According to r2SCAN+rVV10//rev-vdW-DF2, Al(CH3)3 adsorbed on Al-terminated RuAl(100) precovered with 14.9 F per nm² (1.07 nm² cell) (remark: the same calculation in rev-vdW-DF2 missed its lab check on clean surfaces; the surface itself rearranges; it binds differently on the clean surface) has an adsorption energy penalty vs. the clean surface (positive = weaker binding) of 0.86 eV.
According to r2SCAN+rVV10, the reaction O-H* + ZrCp(NMe2)3 → O-Zr(C5H5)(NMe2)2* + HNMe2 (first ligand exchange) on hydroxylated wurtzite ZnO(10-10) with 3.0 terminal OH, 3.0 bridging OH and 3.0 H2O per nm² (1.34 nm² slab cell) (remark: this method missed its lab check on barriers; a higher saddle may lie on the way; the saddle covers only a later part of the step; the saddle covers only part of the step; the saddle may be that of another motion) has a ΔE‡_rev (adsorbed products) of 0.82 eV.
According to DD-PBE0, amorphous indium gallium zinc oxide (In:Ga:Zn = 2:1:1 in atomic ratio) with interstitial hydrogen (sample #5 (171 atoms), Fermi level at the CBM, relative to ½H2) (remark: a learned potential made the glass; not checked against measurements) has a lowest formation energy over sites at charge -1, considering only hydride configurations at -1 of 0.35 eV.
According to DFT (r2SCAN), an In atom (bonded to 6 O; 3.40 Å from the defect) at an O vacancy holding two H (charge +2; as one H on metal and a hydroxyl; the missing O was bonded to 2 In and 1 Ga; nearest metals Ga at 1.9 Å, In at 2.2 Å, In at 2.2 Å, In at 3.4 Å and In at 3.7 Å) in amorphous InGaO_x (In/Ga = 2/1) (remark: not checked against measurements; a learned potential made the glass; without the cell's charged background, about 0.2 eV higher per unit of positive charge; with the core hole its sign may differ) has an initial-state In 1s binding energy relative to the average for indium in the defect-free film of -0.22 eV and an initial-state In 1s core-level binding energy shift relative to the same atom in the defect-free structure of -0.02 eV.
At the RPBE//rev-vdW-DF2 level, the reaction HCOOH* → COOH* + H* on Mo(110) precovered with 4.5 N(CH3)2 per nm² (1.12 nm² cell) (remark: the layer rearranges into a higher form than its reference, and a lower one may exist) shows an activation barrier for the back reaction starting from separately adsorbed products of 0.92 eV and a transition-state energy relative to that on the clean surface, both referenced to the gas phase of 1.06 eV.
According to r2SCAN molecular dynamics, a recoiling Ga atom in GaN (P63mc) (wurtzite structure, bonded to 4 N, 192-atom cell at 0 K, kicked about 3° off [11-20], 33° from pointing at a bonded neighbour, on a line that passes 0.2 Å from the Ga atom 3.2 Å ahead, one trajectory after a recoil of 74 eV) (remark: the pseudopotentials are a few % off in the closest collision) has a PKA displacement magnitude Δr(t = 651.34 fs) of 0.19 Å.
At the ωB97M-V/SMD//B3LYP-D4 level, aqueous H2O2 with HF oxidizing the Ge-Ge bond of the germanium model cluster Ge(GeH3)2(OH)-GeH3 (nonconcerted oxidation, 3 additional explicit H₂O, 1 M preformed etchant complex) (remark: this method missed its lab check; no saddle was found, so a constrained structure stands in for it) shows a ΔE_elec of TS1 (Ge–O formation, H transfer) vs. separated reactants of 3.5 kJ/mol.
According to DFT (r2SCAN), a Mn dopant on a N site in tetragonal CNTi2 (#141) (ordered phase of the alloy) (remark: not checked against measurements) has a heat of solution of manganese (references: bulk Mn, N2) of 7.99 eV.
According to CCSD(T)//ωB97X-D3(BJ), dissociative electron attachment to gas-phase AlH(NiPr2) forming NiPr2⁻ and AlH (remark: not checked against measurements) has a 0 K thermochemical limit for the reaction of 1.61 eV.
At the DFT (r2SCAN) level, a Zn atom (with a share of the trapped electrons; neighbours O at 1.98, 1.98 and 2.16 Å; nearest metal Zn at 2.51 Å; 1.51 Å from the defect) at an O vacancy (charge 0; the missing O was bonded to 1 In and 3 Zn; nearest metals Zn at 1.5 Å, Zn at 1.6 Å, Zn at 1.6 Å, In at 2.4 Å and Zn at 3.6 Å) in a-InGaZnO (In:Ga:Zn = 1:1:4) (remark: such values missed their lab check; a learned potential made the glass) shows a ⁶⁷Zn NMR quadrupolar coupling parameter C_Q of 25.7 MHz and an electric field gradient asymmetry parameter of 0.78.
According to ωB97X-D3(BJ), the gas-phase protolysis Ta((CH3)3CN)(N(CH3)2)3 + HI → Ta((CH3)3CN)(N(CH3)2)2I + HN(CH3)2 has a Δ_rS(298 K, 1 bar) of 27.4 J/(mol K) and a ZPE correction to ΔH_rxn of 17.7 kJ/mol.
According to HSE06 on r2SCAN geometries, an O atom (bonded to 2 Ga and 1 Zn at 1.81 to 1.92 Å) in amorphous GaZnO_x (Ga/Zn = 2/1) (pristine structure from quench run 7) (remark: such values missed their lab check; a learned potential made the glass) has a NQCC C_Q for ¹⁷O of 6.13 MHz.
At the r2SCAN on r2SCAN+rVV10 geometries level, one triplet O2 molecule in HfO2 with an amorphous structure (most stable location in one simulation box, center-to-nearest-atom distance in undisturbed glass: 2.48 Å, shortest contact: O···Hf 2.45 Å) (remark: not checked against measurements; a learned potential made the glass; the search can miss sites where the gas takes an electron or reacts) shows a ΔE_sol (free gas → dissolved state, negative if exothermic) of 0.71 eV.
At the DFT (PBEsol) level, O diffusion along the coincidence interface between Cu (111) and the N-terminated (0001) face of WC-type TaN (4:3 supercell match, relative rotation 30°, with the strain (-0.6% and -0.6%) applied to TaN) (remark: the same calculation in r2SCAN missed its lab check; an idealized interface) shows an interstitial O migration energy along [-101] of 0.63 eV and an interstitial O migration energy along [1-21] of 0.63 eV.
At the DFT (r2SCAN) level, a Si dangling bond (backed by three O) with added F near the interface of SiO2 on Si0.75Ge0.25(001) strained to Si (3.6 Å into the amorphous SiO2 from interface 2) (remark: one site in one model; the site was built around H, so may be tight; a lower structure may be missing; not checked against measurements) shows an E_b (>0 bound) vs. interstitial F at 5.3 Å in a-SiO2, E_F = E_VBM(Si0.75Ge0.25) of 3.86 eV, a binding energy of F relative to an interstitial F 5.3 Å into the amorphous SiO2, E_F at the Si0.75Ge0.25 midgap (positive = bound) of 3.58 eV and an E_B for F relative to F_i 5.3 Å into a-SiO2 (E_F at Si0.75Ge0.25 CBM, E_B > 0 bound) of 3.29 eV.
At the one-shot HSE06 on r2SCAN+rVV10 orbitals and geometries level, a free-standing rutile (P42/mnm) GeO2(100) slab with 6 cation layers (2×2 in-plane cell, uptake of 3 H2O per face per 51 Å²) (remark: not checked against measurements; sensitive to the arrangement of H; the k-mesh can miss a band edge) shows an electron affinity (EA) based on the bulk conduction band edge, averaged over the top and bottom surfaces of 4.00 eV.
According to hybrid DFT (HSE06), interstitial Pd in 3R-molybdenum disulphide (each chemical potential set to the energy per atom of the pure element) (remark: a lower state may be missing; a hybrid suits this metal reservoir poorly; not checked against measurements) has a formation energy ΔE_f with the Fermi level at the center of the bandgap of 1.18 eV, a preferred defect charge q with the electron chemical potential at mid-gap of 0.00 e and an E_form at the VBM (q = 0) of 1.18 eV.
According to rev-vdW-DF2, CH2NC on the Ni-terminated (100) surface of δ-Ni2Si (axes b < a < c) bearing 15.3 Si atoms per nm² (simulation cell of 1.05 nm² in the surface plane) (remark: this method missed its lab check on clean surfaces) has a ΔE_f (vs. CH4(g), NH3(g), H2(g)) of 3.16 eV and an adsorption energy penalty vs. the clean surface (positive = weaker binding) of -0.11 eV.
According to BEEF-vdW on rev-vdW-DF2 geometries, an ordered monolayer of the phosphonic acid C6H7O3P (R-PO(OH)2 → RPO3* + H2, R = phenyl) on bare Pt(111) surface (remark: not checked against measurements; a small difference, which magnifies errors) has a ΔE per added molecule (3.75 → 4.28 molecules/nm², ΔE < 0 favorable) of 0.7 eV and a ΔE per added molecule (4.28 → 5.00 molecules/nm², ΔE < 0 favorable) of 1.2 eV.
According to hybrid DFT (HSE06), an As vacancy with added F near the interface of Al2O3 on As-terminated In0.5Ga0.5As(001) (1.1 Å into the In0.5Ga0.5As from interface 1, the upper As-terminated (001) face of In0.5Ga0.5As against Al2O3) (remark: one site in one model; this method missed its lab check) has a (+2/0) charge transition level above the VBM of In0.5Ga0.5As of 0.51 eV.
According to r2SCAN+rVV10, the band of the bend of OH bonded to two Al (the highest in wavenumber of 4 such; one mode per cell) at the reacting site after the step O-SiMe3* + AlMe3 → O-AlMe2* + SiMe4 (earlier: SiMe3(NMe2) binds at O-H and loses NMe2 as HNMe2) on hydroxylated α-Al2O3(0001) slab bearing 15.3 bridging OH per square nanometer of surface (lateral cell size 1.4 nm²) (remark: such values missed their lab check in r2SCAN+rVV10; the product may have lower forms) has a vibrational frequency in the harmonic approximation of 1026 1/cm and a harmonic frequency ω of the deuterated analog (D for H) of 761 1/cm.
At the HSE06 at r2SCAN's lattice level, a defect pair of a Si dopant on a Zr site and an Al dopant on a Zr site in monoclinic zirconium dioxide (#14) (charge state -1, C1 symmetry) shows an average Si–O bond length (4 bonds of the defect Si, 72-site supercell, single k-point) of 1.651 Å and an average Al–O bond length (2 bonds of the defect Al, 72-site supercell, single k-point) of 1.890 Å.
At the LAK on r2SCAN geometries level, an O atom (bonded to 2 Ga and 1 Zn; 2.47 Å from the defect) at interstitial H (charge -1; as a hydroxyl; nearest metals Ga at 2.5 Å, In at 2.7 Å, Ga at 2.9 Å, In at 2.9 Å and Ga at 3.1 Å) in a-InGaZnO (In:Ga:Zn = 2:3:1) (remark: such values missed their lab check; a learned potential made the glass; metals trap two of the electrons, and in HSE06 such forms are almost never as stable as charge +1) shows a NQCC C_Q for ¹⁷O of 4.52 MHz.
At the r2SCAN ΔSCF on r2SCAN+rVV10 geometries level, an F atom (in F5W; bonded to W; accepting an H bond from O; one of 4 alike) of the adsorbed product of the step O-H* + WF6 → O-WF5* + HF on 4H-SiC(0001) surface whose top silicon atoms each carry one chemisorbed OH (surface coverage 1.02 nm⁻²) (remark: not checked against measurements; an idealized termination; the product may have lower forms; less sure, as electrons probably drifted into a level that the hole pulls down) shows a chemical shift ΔE_b of the fluorine 1s binding energy relative to fluorine bonded to tungsten in WF6 vapour of -2.53 eV and a F 1s core-level shift minus its initial-state part, relative to F bonded to W in gas-phase WF6 of -1.41 eV.
According to r2SCAN+rVV10, polar Pca2₁ Hf0.5Zr0.5O2 with cation-site Y and anion-site F fractions of 12.5% and 6.25% respectively (fully relaxed, one Hf14Zr14Y4O60F4 SQS, uniform shift-across (SA) switching path through Pbcm, O passing through the cation planes) (remark: not checked against measurements) has a polarisation switching barrier of 141.7 meV per formula unit, an energy of the polarization-reversed state with respect to the starting state, for a fixed dopant arrangement of 6.4 meV per formula unit and a P_sp (half the switching charge along c) of 64.1 μC cm⁻².
According to a collision-limit estimate on ωB97M(2)//PBE0-D3(BJ), the gas-phase reaction HfPh(OMe)3 → Hf(OMe)3 + Ph (remark: not checked against measurements) has a log10 k_∞ (s⁻¹), upper bound, 200 °C of -21.2, a log10 k_∞ (s⁻¹), upper bound, 300 °C of -14.1 and a log10 k_∞ (s⁻¹), upper bound, 400 °C of -9.1.
According to RPBE//rev-vdW-DF2, cyclo[CH2CH2CHCHCH] adsorbed on Si/Ti-terminated Ti5Si3(0001) (remark: the same calculation in rev-vdW-DF2 missed its lab check; the program warned about an electronic state) has a formation energy referenced to gas-phase CH4 and H2 of 5.30 eV.
At the harmonic transition-state theory on rev-vdW-DF2 level, O elimination from cyclo[C(CH2CH3)CH(O)CHCHCH]* to give (EtCp)* + O* on Rh(100) (remark: this method missed its lab check on barriers) shows a log10(k_1/s⁻¹), forward step, T = 200 °C of 6.8, a log10(k_1/s⁻¹), forward step, T = 300 °C of 8.0, a log10(k_1/s⁻¹), forward step, T = 400 °C of 8.8 and a log10 k_b (s⁻¹ per site, unit coverages) at 300 °C of -0.7.
According to rev-vdW-DF2 on r2SCAN+rVV10 geometries, the reaction Si-CH3 + H2S → Si-SH + CH4 of one molecule with one Si-CH3 bond in low-k organosilicate glass (SiCOH) with a 1:3 CH3:Si ratio (Si30C10O55H30 supercell) (lowest obtained in a survey of bonds of the same type) (remark: barely checked against measurements; the glass is a bond-switching model; probably about 0.2 eV too low, to judge by coupled cluster on molecules) has an E_TS (vs. free gas + empty glass) of 1.90 eV.
According to HSE06-D3//r2SCAN+rVV10, RuCp2 adsorbed on GaAs(110), with one OH on each top Ga and one H on each top As (molecular adsorption, coverage 0.74 nm⁻²) (remark: not checked against measurements; the surface is metastable, as it has a lower form) has an adsorption energy, negative when adsorption is favourable of -0.70 eV.
According to optB88-vdW//rev-vdW-DF2, Ta(CH3OH)(CH3O)4N* → Ta(CH3O)4N* + CH3OH* on TaN(10-11) (ε phase, N-term.) (remark: the same calculation in rev-vdW-DF2 missed its lab check; the barrier may be far too high, as the path may not begin at the reactant's lowest pose) has a forward activation barrier from the adsorbed reactant of 0.36 eV.
At the DD-PBE0 level, interstitial H in amorphous In-Sn oxide (In:Sn = 5:1) (remark: a learned potential made the glass; not checked against measurements) shows a σ(E_m,min) over sites, proton hop to another O, q = +1 of 0.17 eV.